Calculated properties

LaAu2ZnAl2(11-20) slab [P-3m1], t_film = 8.8 Å; r2SCAN+SOC; work function 3.97 eV
ZrSe2 [P6_3mc], freestanding sheet, 4 ML; r2SCAN+D3(BJ); hole mass (harmonic mean over directions) 0.205 m_e